Calculated properties

compound	space group	system	method	remark	result
HfZr₂Rh	P4/mmm, tetragonal	-	DFT (r2SCAN)	without LO-TO splitting	top zone-centre optical mode 199 1/cm
Bi2ScInO	P4/mmm	-	DFT (r2SCAN)	-	ΔH_f -0.73 eV/atom
WH	P6₃/mmc, hexagonal	biaxially strained by -4.5% in the (0001) plane	MACE-MPA-0 (machine-learned potential)	-	strain energy per atom 40.61 meV/atom; mean in-plane stress (negative in compression) -16.04 GPa
CdHg₃STe₃	Amm2, orthorhombic	-	DFT (r2SCAN)	-	cell volume per atom 32.9 Å³ per atom
PdAu₂In	Fm3̄m, cubic	-	DFT-PBEsol	-	lowest Γ-point phonon frequency excluding acoustic modes (imaginary reported as negative) 93.59 1/cm
Tl₂PdF₃Br	Amm2, orthorhombic	-	SevenNet-l3i5 (machine-learned potential)	-	ΔH_f -1.38 eV/atom
SbSO	I4/mmm, tetragonal	uniaxially strained by -2% along [110]	PET-MAD-S 1.6 (machine-learned potential)	-	strain energy per atom 4.219 meV/atom; uniaxial stress (tension positive) -3.833 GPa
MgRuGa	Pmmm, orthorhombic	-	DFT (LDA)	-	lowest Γ-point phonon frequency excluding acoustic modes (imaginary reported as negative) 148.9 1/cm
Si7Ge	I-42m	-	hybrid DFT (HSE06)	-	calculated electronic band gap 1.07 eV
Ba4NiZn	P4/mmm	-	DFT-PBEsol	-	bulk elastic modulus 17 GPa
B₃AlAsSb₃	R3m, rhombohedral	lattice fixed to that of B₃AlPSb₃	DFT (r2SCAN)	-	nearest-neighbor distance averaged over all atoms 2.271 angstrom; average nearest-neighbor distance at the 4-coordinate As site 2.281 angstrom
Ge₂TeSe₄S₂	C2, monoclinic	uniaxially strained by -2% along [010]	LAK	doubtful: the gap is so narrow that the bands may be crossed or inverted	calculated direct band gap 0.821 eV
Lu₄S	R3̄m, rhombohedral	-	r²SCAN+SOC	-	density of electronic states g(E) within roughly 0.2 eV on either side of the Fermi level 1.020 states/eV per atom
BaMgSO	Cmcm, orthorhombic	-	DFT (r2SCAN)	-	electron effective mass m* 0.50 mₑ
SnGeHfO6	P312	-	revPBE0	-	calculated direct band gap 4.257 eV; isotropic shear modulus μ (Hill approximation) 108.7 GPa; E_Hill 278.3 GPa; elastic constant C11 380.3 GPa; elastic constant C12 162.4 GPa; elastic constant C13 141.2 GPa
GeIBr₂	C2/m, monoclinic	at 4 GPa	RS-DDH	-	calculated electronic band gap 3.38 eV
BNbO₄	F4̄3m, cubic	-	SevenNet-0 (machine-learned potential)	without LO-TO splitting	top zone-centre optical mode 1131 1/cm
CdInAsS	R3m, rhombohedral	-	DFT (r2SCAN)	-	ΔH_f -0.58 eV/atom
Sr₂PtZn	R3m, rhombohedral	-	DFT (LDA)	-	ΔH_f -0.54 eV/atom
SnCdTe₂	P3m1, trigonal	-	r²SCAN+rVV10	-	density 5.488 g/cm^3; nearest-neighbor distance averaged over all atoms 2.837 angstrom; length of lattice vector a 4.483 angstrom; unit-cell parameter c 16.91 angstrom; average nearest-neighbor distance at the 4-coordinate Cd site 2.773 angstrom
NiZnGe	Imma, orthorhombic	-	SOGGA	-	density of electronic states g(E) within roughly 0.2 eV on either side of the Fermi level 0.526 states/eV per atom
Mg₂HgZn₅Se₈	P3m1, trigonal	uniaxial [112̄0] strain of +3%, laterally clamped	DFT-PBEsol	-	calculated electronic band gap 0.43 eV
3R-MoS₂	R3m, rhombohedral	shear strain of +3.6% between the [11̄00] and [0001] directions	GFN1-xTB (tight binding)	doubtful: it relaxed to a cell whose proportions differ from the given one's by over 8%	lowest Γ-point phonon frequency excluding acoustic modes (imaginary reported as negative) 239.8 1/cm
CdSe	Fm3̄m, cubic	biaxially strained by +1% in the (001) plane	HSE12	-	strain energy per atom 1.780 meV/atom; mean in-plane stress (negative in compression) 1.214 GPa